Q: What does r²SCAN give for monoclinic InNiLa (No. 12)?
A: The NN La–Ni separation is 2.64 angstrom and the NN Ni–In separation is 2.65 angstrom.

Task: estimate the r²SCAN result for hexagonal Sn2Ni3Ca (No. 194).
Answer: colour parameter L* 74, color coordinate a* 2, b* (CIELAB color) 8 and C* (CIELAB color) 8

Q: What does r2SCAN+rVV10 give for monoclinic AuBiF8 (No. 11)?
A: The Pugh's ductility index (B/G) is 2.60, the longitudinal elastic wave velocity (v_l) is 2.99 km/s, the transverse elastic wave velocity v_t is 1.51 km/s, the v_m is 1.69 km/s, the Debye temperature is 209 K and the minimum lattice thermal conductivity κ_min is 0.58 W/(m·K).

Q: What does HSE06 give for rhombohedral Ga2BaSb2O7 (No. 155)?
A: The computed lowest direct bandgap is 4.65 eV, the computed E_g^SOC is 4.37 eV and the computed smallest direct gap including spin–orbit coupling (SOC) is 4.64 eV.

Q: What does r2SCAN+rVV10 give for monoclinic HgAg3Cl6 (No. 14)?
A: The formation enthalpy is -0.68 eV per atom.

Task: estimate the r²SCAN result for monoclinic Pd3FeKO8 (No. 8).
Answer: electron effective mass along [001] 2.3 m_e and electron effective mass along the b axis 5.8 m_e

Task: estimate the r²SCAN result for Sc3Hf (Pmm2).
Answer: avg. Bader vol. (Sc) 17.0 Å³ and avg. Bader vol. (Hf) 43.6 Å³

Task: estimate the r2SCAN+rVV10 result for monoclinic SnInSb (No. 8).
Answer: Fermi-level DOS including spin-orbit effects 0.38 per eV per atom

Q: What does r²SCAN give for PdPtF6 (R-3)?
A: The K_0 is 43 GPa.

Q: What does r2SCAN+rVV10 give for tetragonal NpIn2Cl6 (No. 136)?
A: The density of states effective mass for electrons is 12 m_e, the effective density of states for electrons at room temperature is 1.1e+21 cm⁻³, the energy of the next same-spin conduction band above the lowest conduction band is 0.00 eV, the hole eff. mass is 0.98 m_e, the valence-band density-of-states effective mass is 1.0 m_e and the valence-band effective DOS at room temperature is 2.7e+19 cm⁻³.

Q: What does r²SCAN give for Ba2Pt5Cu5 (Pmmm)?
A: The Fermi-level DOS including spin-orbit effects is 0.32 per eV per atom.

Task: estimate the r2SCAN+rVV10 result for monoclinic Au5Si2Te7 (No. 5).
Answer: computed E_g^SOC 0.00 eV

Task: estimate the r2SCAN+U result for double perovskite Mn2PrBaO6 (remark: 4f levels left out).
Answer: total magnetic moment without the 4f contribution 7 μB per formula unit, magnetisation excluding the 4f contribution 0.69 T and P(E_F) in % without 4f magnetic moments 100

Task: estimate the r2SCAN+U+rVV10 result for rhombohedral MnTl3Na3Br8 (No. 166).
Answer: maximum sphere-projected spin moment 4.59 μ_B

Q: What does r²SCAN give for cubic GaRhFe2 (No. 216)?
A: The Rh atomic magnetic moment μ(Rh) is 0.42 μ_B and the Ga atomic magnetic moment μ(Ga) is -0.08 μ_B.

Task: estimate the r2SCAN shifted to the HSE06 gap result for Li2AcInS4 (I-42m).
Answer: index of refraction at 589 nm for light polarized perpendicular to the c-axis 2.41 and c-axis refractive index at 589 nm 2.37

Q: What does r²SCAN give for Mg3Rh4Ga (P4/mmm) (remark: metallic, and in good metals electrons carry most of the heat)?
A: The Pugh's ductility index (B/G) is 1.90, the longitudinal elastic wave velocity (v_l) is 5.58 km/s, the transverse elastic wave velocity v_t is 3.11 km/s, the v_m is 3.46 km/s, the Debye temperature is 424 K and the minimum lattice thermal conductivity κ_min is 1.1 W/(m·K).

Task: estimate the r2SCAN+rVV10 shifted to the HSE06 gap result for GdSbTe3 (R3m).
Answer: computed onset–gap separation (E_onset − E_gap) 0.00 eV, photon energy hν at the 10 per micron onset of direct absorption 1.37 eV, linear absorption coefficient (direct transitions, 589 nm) 43 per μm and ideal solar cell efficiency for a 0.5 μm thick absorber with direct absorption only 32.8 %

Task: estimate the r2SCAN+rVV10 result for Ca3BiSb (Pmmn).
Answer: density of states effective mass for electrons 2.3 m_e, effective density of states for electrons at room temperature 8.6e+19 cm⁻³, energy offset of the second conduction band from the first 0.00 eV, hole eff. mass 0.34 m_e, valence-band density-of-states effective mass 0.49 m_e and valence-band effective DOS at room temperature 8.5e+18 cm⁻³

Task: estimate the r²SCAN result for Nb2PtAu (Cmmm).
Answer: colour parameter L* 81, color coordinate a* 2, b* (CIELAB color) 7 and C* (CIELAB color) 8

Q: What does r²SCAN give for orthorhombic PbLi2TeO6 (No. 34)?
A: The computed lowest direct bandgap is 2.04 eV and the computed E_g^SOC is 2.05 eV.

Q: What does r²SCAN give for rhombohedral Ca3SiO5 (No. 160)?
A: The Pugh's ductility index (B/G) is 2.00, the longitudinal elastic wave velocity (v_l) is 7.64 km/s, the transverse elastic wave velocity v_t is 4.18 km/s, the v_m is 4.67 km/s, the Debye temperature is 582 K and the minimum lattice thermal conductivity κ_min is 1.6 W/(m·K).

Q: What does r²SCAN give for monoclinic K2Rb3IO6 (No. 12)?
A: The volume is 18.4 Å³/atom.

Q: What does r2SCAN+rVV10 give for tetragonal La2SbO (No. 129)?
A: The imaginary part of the interband dielectric function at 0.5 eV is 8.6, the imaginary part of the interband dielectric function at 0.75 eV is 3.4, the imaginary part of the interband dielectric function at 1 eV is 4.1, the imaginary part of the interband dielectric function at 1.25 eV is 5.4, the imaginary part of the interband dielectric function at 1.5 eV is 5.1 and the imaginary part of the interband dielectric function at 2 eV is 3.2.